Q: What does r2SCAN give for Cd substituting for Ga in CrPt9Ga2 (P4/mmm) (1 in 8)?
A: The ΔE$_{sub}$ is 0.8 eV.

Q: What does r2SCAN give for a neutral missing nitrogen atom (v$_{\mathrm{N}}$) (3-fold site) in HPN$_{2}$ (P2$_{1}$2$_{1}$2$_{1}$, No. 19) (32-atom simulation cell, with respect to the elemental phases)?
A: The formation enthalpy is 3.2 eV.